DFT results

With r2SCAN, we obtain for rocksalt AgCl(001) in Fm-3m (13.6 Å film) a VBM depth below vacuum of 5.63 eV. In experiments on AgCl (Fm-3m), the ionisation energy is 6 eV (photoemission threshold). With PBEsol, we obtain for the (010) surface of ScAlN2 in Cm (15.2 Å film) a VBM depth below vacuum of 4.27 eV. Calculations on BC2N(110) in P222_1 (5.1 Å film) with HSE06@PBE yield a VBM depth below vacuum of 6.31 eV. With r2SCAN, we obtain for delafossite CuInO2(11-20) (6.7 Å film) a VBM depth below vacuum of 4.64 eV.